Simulation summary

DFT (LDA) predicts that the tantalum molybdenum arsenide TaMoAs2 [Imm2, orthorhombic] has a lowest ω_opt(Γ) (< 0 if imaginary) of 128.2 cm⁻¹. DFT-PBEsol predicts that ordered In0.75Al0.25P0.75As0.25 [Cm, monoclinic] has a lowest ω_opt(Γ) (< 0 if imaginary) of 47.81 cm⁻¹. HSE03 gives fluorite-type PtSn2 [Fm-3m] a lowest ω_opt(Γ) (< 0 if imaginary) of 129.2 cm⁻¹. PET-OMat-S (machine-learned potential) predicts that Ba2NiCuAs2 [P-6m2] has a lowest ω_opt(Γ) (< 0 if imaginary) of 63.44 cm⁻¹. DFT (r2SCAN) gives ordered Cs0.4Li0.6At [C2/m, monoclinic] (+3.6% biaxial strain in the (100) plane, other dimensions held) a lowest ω_opt(Γ) (< 0 if imaginary) of -60.50 cm⁻¹. DFT-PBEsol predicts that the Ni-Pt-Al compound NiPtAl2 [P4/mmm, tetragonal] (+0.8% uniaxial strain along [001]) has a lowest ω_opt(Γ) (< 0 if imaginary) of 104.8 cm⁻¹. DFT (r2SCAN) predicts that Pt2Mo-type MoNi2 [Immm] (-4.5% biaxial strain in the (001) plane) has a lowest ω_opt(Γ) (< 0 if imaginary) of 180.7 cm⁻¹. BEEF-vdW gives the hafnium aluminum carbide HfAlC2 [P4/mmm, tetragonal] a lowest ω_opt(Γ) (< 0 if imaginary) of 168.8 cm⁻¹.